r²SCAN gives CuGePSe [R3m, rhombohedral] an average volume per atom of 20.4 Å3/atom.
r2SCAN+rVV10 predicts that the (112) surface of Hf3Sn [I4/mmm] has an E_surf of 1.80 J/m^2.
r2SCAN, against HSE06's band edges predicts that Ge_{Ti} in beta-Al₂O₅Ti [Cmcm, orthorhombic] has a donor CTL below the CB minimum of 4.09 eV and a depth of the defect's deepest level from the nearer band edge of 0.66 eV.
r²SCAN predicts that Co₂Mn₃ [R3̄m, rhombohedral] has a density ρ of 7.61 g/cc, a decomposition energy (negative if stable) of 85 meV per atom, a cohesive energy Ec of 3.95 eV atom⁻¹ and a density of states at the Fermi energy of 0.71 per eV per atom.
r²SCAN gives Hᵢ in CTiV [I4̄2d, tetragonal] a binding energy of a single interstitial H atom of 0.56 eV, a change in cell volume induced by one extra hydrogen atom of 0.8 Å³ and a total magnetic moment of the cell with one extra H atom relative to the pristine cell of 0.00 μ_B.
r²SCAN gives V_{S} (q = 0) in CaS₄Tm₂ [Pnma, orthorhombic] (remark: 4f moments left out) a total magnetic moment change ΔM upon vacancy formation of 0.94 μ_B.
r²SCAN gives the (202̄1) surface of As₂Hf₃Ru₃Sn [P6̄2m, hexagonal] an E_surf of 1.66 J/m^2.
r2SCAN+D4 predicts that Po₂Se₆Te [C2/m, monoclinic] has a bulk modulus of 27 GPa.
the study of adsorption in BEEF-vdW (on RPBE's structures) predicts that the (001) surface of MgN₅Zr₄ [I4/m, tetragonal] has a σ_BEEF-vdW(ΔE_ads(O)) of 0.43 eV.
HSEsol gives Na₂O₆TiU [P2₁/c, monoclinic] a calculated direct band gap of 3.99 eV, a density ρ of 5.99 g/cc and a decomposition energy (negative if stable) of 45 meV per atom.
r2SCAN+rVV10 predicts that BaCuSe₃Y [Cmcm, orthorhombic] has an elongation ratio of the Wulff shape of 1.06, a degree of flatness of the equilibrium particle shape of 1.079, a surface area fraction of the dominant form on the equilibrium crystal shape of 47 %, a Wulff-shape surface energy Σγ_hkl A_hkl/ΣA_hkl of 0.64 J/m^2, an E_f of a 5 nm nanoparticle of -1.723 eV atom⁻¹ and a particle sphericity from the Wulff construction of 0.90.
r²SCAN predicts that Au₅Cu₂In [I4/mmm, tetragonal] has a magnetic moment per atom of 0.00 μB per atom.
r2SCAN+rVV10 gives Ac₅Te₇ [C2/m, monoclinic] a calculated band gap of 0.00 eV.
r²SCAN predicts that the (001) surface of arsenopyrite-type P₂Rh (remark: perhaps lowered by a distortion) has an E_surf of 1.20 J/m^2.
r2SCAN+rVV10 gives Ca₃O₇Sn₂ [Cmc2₁, orthorhombic] a bulk modulus of 151 GPa.
HSE06 predicts that FeLi₈Mg₇O₁₆Rb₈ [Cm, monoclinic] has a calculated band gap of 2.66 eV.